* FeGa₄Pd₃ (#146): r2SCAN (remark: the magnetic order is undecided) magnetic moment 0.0 μ_B/atom
* Sn3NbTe5 (P1): r2SCAN+rVV10 heat of formation -0.4 eV atom⁻¹
* IrSbTe₄ (#1): r2SCAN+rVV10 heat of formation -0.2 eV atom⁻¹
* TaGe9 (P21/c): r2SCAN magnetic moment 0.0 μ_B/atom